Simulation summary

| compound | space group | experimental value | method | remark | E_f [eV per atom] |
|---|---|---|---|---|---|
| CaZnGeSe₄ | I4̄ | - | r2SCAN | - | -0.96 |
| LiNaO | P4/nmm | - | LDA | - | -1.52 |
| ordered Mg₀.₄Zn₀.₆Te | I4̄m2 | - | PBEsol | - | -0.55 |
| HgSbO₂F | P2₁/m | - | MS-PBEl | doubtful: it includes the strain energy of another functional's geometry | -1.03 |
| Mg₄NbS₅ | I4/m | - | PBEsol | - | -1.21 |
| Hf₂Sn | Cmmm | - | AM05 | doubtful: it includes the strain energy of another functional's geometry | -0.37 |
| ScPt₂Ag | P4/mmm | - | r2SCAN+SOC | - | -0.78 |
| TaRh | P4/mmm | - | PET-OMAD-S (machine-learned potential) | - | -0.48 |
| Sr2IrPtCN | F222 | - | MACE-MPA-0 (machine-learned potential) | - | -0.43 |
| Pd2AuSn2 | P3m1 | - | SOGGA | - | -0.45 |
| SnGe₄S₂Se₃ | R3m | - | PBEsol | - | -0.29 |
| Mo₄Ni₃ | P6/mmm | - | HSE06 | doubtful: it includes the strain energy of another functional's geometry | 0.20 |
| CaZn3S2Se2 | R3m | - | r2SCAN | - | -1.11 |
| MgCdZn₂O₄ | Pmm2 | - | HSE06 | doubtful: it includes the strain energy of another functional's geometry | -1.70 |
| Ti₂PdTe₃Se₃ | R3 | - | PET-OMAD-S (machine-learned potential) | doubtful: it includes the strain energy of another functional's geometry | -0.68 |
| Mg₂YAg | F4̄3m | - | PBEsol | - | -0.20 |
| MgGa₂SiSb₄ | I4̄2m | - | PET-OMat-S+D3(BJ) (machine-learned potential) | - | -0.01 |
| Pb₄HgSSe₄ | R3m | - | PBEsol | - | -0.28 |
| MnHgSeTe | Cm | - | PBEsol | - | -0.11 |
| ZnSiO₃ | Amm2 | ZnSiO3 (phase not stated): formation enthalpy -1260 kJ/mol (298 K) | MACE-MPA-0 (machine-learned potential) | - | -2.33 |
| Zr₂Co₂Cu | Immm | - | HSE06 | - | 0.02 |
| HfAuCuIn | F4̄3m | - | r2SCAN+rVV10 | - | -0.32 |
| KZn₂BS₃Cl₂ | R32 | - | r2SCAN | - | -1.14 |
| CaInAlGe₂ | P3m1 | - | MS0 | doubtful: it includes the strain energy of another functional's geometry | -0.31 |
| KLiTe | Pnma | - | PET-OMAD-S (machine-learned potential) | - | -1.05 |
| ordered Mg₀.₂₅Zn₀.₇₅S | P4̄3m | - | vdW-DF3-opt2 | - | -1.06 |
| YBiV₂O₈ | I4̄m2 | - | SCAN | doubtful: it includes the strain energy of another functional's geometry | -2.72 |
| ordered PbS₀.₈Se₀.₂ | C2/m | - | PET-OMat-S (machine-learned potential) | - | -0.55 |
| Ge7Si | P-43m | - | rSCAN | - | 0.00 |
| BaSrSn | F4̄3m | - | r2SCAN | - | -0.73 |
| Cu2In2Te3S | C2 | - | LDA | - | -0.31 |
| Rb₂PbF₂Cl₂ | I4/mmm | - | r2SCAN+rVV10+SOC | - | -2.33 |